Computed values

HSE06-D3(BJ)//r²SCAN+rVV10 with a ωB97M-V cluster correction run on OH-terminated α-cristobalite SiO2(101) with 4.9 OH nm⁻² as single silanols, reaction O-Ga(NMe2)2* + NH3 → O-Ga(NH2)(NMe2)* + HNMe2 (co-reactant's ligand exchange; following O-H* + Ga(NMe2)3 → O-Ga(NMe2)2* + HNMe2; the grafted Ga is bonded to one O and one OH of the surface), simulation cell of area 1.63 nm² (remark: r2SCAN+rVV10 missed its lab check on barriers; a barrierless path may exist; a higher saddle may lie on the way; the saddle covers only a later part of the step) finished: activation energy from the adsorbed state = 0.22 eV, transition-state energy relative to the separated reactants = -0.64 eV
r²SCAN+rVV10 run on Ge(100)-2×1 with each dimer capped by one SH and one H and all SH aligned along one side of the row, etch step (*Ge)2(*GeH)Ge(SH) + HF(g) → (*Ge)2(*GeH)GeF + H2S(g) (HF replacing SH), at the Ge initially bonded to S at 2.27 Å and to Ge at 2.45, 2.46 and 2.51 Å, breaking its 2.27 Å bond, 1.28 nm² cell (remark: this method missed its lab check on barriers) finished: activation energy from the adsorbed state = 1.17 eV, transition-state energy relative to the separated reactants = 0.66 eV, Ea,rev (from adsorbed products) = 0.79 eV